Al2Cu2Pd2TiZr (P-4m2, No. 115) by r2SCAN-L → D(E) averaged from about 0.2 eV below to about 0.2 eV above EF 0.468 states/eV per atom
As2CuTb (P4/nmm, No. 129), +1.5% biaxial strain in the (001) plane by DFT-PBEsol → D(E) averaged from about 0.2 eV below to about 0.2 eV above EF 1.926 states/eV per atom, spin polarization near the Fermi level -83.68 %, maximum local spin moment 5.915 Bohr magnetons, E_strain 4.391 meV atom⁻¹, mean in-plane stress σ∥ (positive = tensile) 2.426 GPa
B2 InPd, -1.5% biaxial strain in the (111) plane by DFT-PBEsol → D(E) averaged from about 0.2 eV below to about 0.2 eV above EF 0.334 states/eV per atom, mean Fermi velocity ⟨vF⟩ 10.34 10⁵ m/s, E_strain 5.675 meV atom⁻¹, mean in-plane stress σ∥ (positive = tensile) -3.676 GPa
B3InNP3 (Pm, No. 6) by DFT-r2SCAN → D(E) averaged from about 0.2 eV below to about 0.2 eV above EF 0.180 states/eV per atom
Ag5Cu3 (Amm2, No. 38) by DFT-r2SCAN → D(E) averaged from about 0.2 eV below to about 0.2 eV above EF 0.257 states/eV per atom
purple plague (Al2Au) (Fm-3m, No. 225), +2% biaxial strain in the (111) plane by DFT-r2SCAN → D(E) averaged from about 0.2 eV below to about 0.2 eV above EF 0.299 states/eV per atom, mean Fermi velocity ⟨vF⟩ 10.84 10⁵ m/s, E_strain 8.588 meV atom⁻¹, mean in-plane stress σ∥ (positive = tensile) 4.023 GPa
Co4Pd (I4/mmm), +1.5% biaxial strain in the (100) plane by rev-vdW-DF2 → D(E) averaged from about 0.2 eV below to about 0.2 eV above EF 1.133 states/eV per atom, spin polarization near the Fermi level -71.18 %, maximum local spin moment 1.722 Bohr magnetons
FeNi6Sb (P4/mmm, No. 123) by DFT-PBEsol → D(E) averaged from about 0.2 eV below to about 0.2 eV above EF 0.738 states/eV per atom, spin polarization near the Fermi level -48.96 %, maximum local spin moment 2.926 Bohr magnetons
CaP2RhTi (I-4m2, No. 119), on the lattice of CaMnRhP2 by TM → D(E) averaged from about 0.2 eV below to about 0.2 eV above EF 0.870 states/eV per atom
Se4SnZr, 2D sheet by DFT-r2SCAN → D(E) averaged from about 0.2 eV below to about 0.2 eV above EF 0.128 states/eV per atom
A15 CoV3, +3% uniaxial strain along [110] by SCAN+rVV10 (remark: doubtful: the average over energy may be far from the value at the Fermi level itself, and can even change the other way) → D(E) averaged from about 0.2 eV below to about 0.2 eV above EF 0.655 states/eV per atom
SZr2 (P63/mmc, No. 194), at 10 GPa by WC → D(E) averaged from about 0.2 eV below to about 0.2 eV above EF 0.449 states/eV per atom